DFT results

Formula, System, Method, Remark, ²⁷Al quadrupolar coupling constant [MHz], Atomic spin population (Voronoi partitioning) [electrons]
corundum (aluminum(III) oxide), "(O_i–C_Al) defect complex, charge 0, spin 1/2, about C1 symmetry, nucleus: Al with 6 O at 1.81 to 2.08 Å, 1.88 Å from the atom with the most spin", DD-PBE0 on HSE06 geometries, this charge is never the stable one, -6.28, -0.004